DFT results

* SnPb2Cd2S5 in Cm: LDA (VWN) (remark: doubtful: it includes the strain energy of another functional's geometry) energy of mixing from Pb3Cd2S5 and Sn3Cd2S5 in the C2/m structure 2.537 meV/atom